Computed values

| Compound | Theory | 200 °C forward rate constant, log10(k/s⁻¹) | 300 °C forward rate constant, log10(k/s⁻¹) | 400 °C forward rate constant, log10(k/s⁻¹) | log10 of the reverse rate constant in s⁻¹ at 300 °C, per site at unit coverages | log10 of the reactive uptake coefficient per gas-surface collision at T = 300 °C |
|---|---|---|---|---|---|---|
| loss of one H atom from adsorbed CHCF to the Ir(100) surface, leaving CCF* and H* | harmonic transition-state theory on RPBE//rev-vdW-DF2 | 2.0 | 4.0 | 5.4 | 6.9 | 0.0 |